Computed values

4H-SiC [P63mc], S on Si's site, 4H polytype, charge 0, on the Si site with 4 C at 1.88 to 1.89 Å by r2SCAN (remark: such values missed their lab check) → mean initial-state C 1s binding energy shift of 3 atoms at 1.8 Å from the defect centre, relative to the pristine crystal 1.44 eV, initial-state chemical shift of the carbon 1s binding energy for one atom 2.5 Å from the centre of the defect, referenced to the perfect lattice -1.69 eV, Si 2p binding energy shift from the defect-free crystal in the initial-state approximation, for one atom 2.9 Å from the defect centre (lower value of 2 site types at this distance) -0.01 eV, Si 2p BE(defective) − BE(pristine), initial state only, 2-atom mean for the higher-valued of 2 kinds of site at 2.9 Å from the defect centre 0.06 eV, mean initial-state Si 2p binding energy shift of 6 atoms at 3.1 Å from the defect centre, relative to the pristine crystal 0.25 eV, initial-state chemical shift of the carbon 1s binding energy for one atom 3.2 Å from the centre of the defect, referenced to the perfect lattice 0.02 eV